First-principles data

r²SCAN+rVV10 run on β-Si3N4(0001) surface bearing 6.0 NH2 and 6.0 NH per nm², with 5.3 HCl per nm² adsorbed, 1.50 nm^2 surface supercell finished: highest occupied level of the slab's upper half (relative to vacuum) = -5.72 eV, lowest unoccupied level of the slab's upper half (relative to vacuum) = -0.85 eV
HSE06//r²SCAN+rVV10 run on restructured a-SiO2 with F after adsorption of 0.7 HF molecules per nm², 1.45 nm^2 surface supercell (remark: a rebuilt layer, which a real surface needn't reach; one patch of a glass that a learned potential made) finished: highest occupied level of the slab's upper half (relative to vacuum) = -9.84 eV, lowest unoccupied level of the slab's upper half (relative to vacuum) = -2.05 eV
HSE06//r²SCAN+rVV10 run on initially bare amorphous Al2O3, after adsorbing 7.2 HF per nm², 1.11 nm² cell (remark: a rebuilt layer, which a real surface needn't reach; one patch of a glass that a learned potential made) finished: highest occupied level of the slab's upper half (relative to vacuum) = -8.77 eV, lowest unoccupied level of the slab's upper half (relative to vacuum) = -2.41 eV
HSE06//r²SCAN+rVV10 run on restructured a-HfO2 with F after adsorption of 3.3 HF molecules per nm², 1.20 nm^2 surface supercell (remark: a rebuilt layer, which a real surface needn't reach; one patch of a glass that a learned potential made) finished: highest occupied level of the slab's upper half (relative to vacuum) = -8.73 eV, lowest unoccupied level of the slab's upper half (relative to vacuum) = -2.44 eV